DFT results

| compound | space group | theory | bulk elastic modulus [GPa] |
|---|---|---|---|
| ScAlGe3O9 | P-1 | r²SCAN | 217 |
| Ni₈O₉ (nickel oxide) | No. 162 | r2SCAN+U | 183 |
| Sr3IrO6 | R-3c | r²SCAN | 93 |
| La₁₂CoNi₉Ir₂Al₁₂ | No. 6 | r2SCAN+rVV10 | 72 |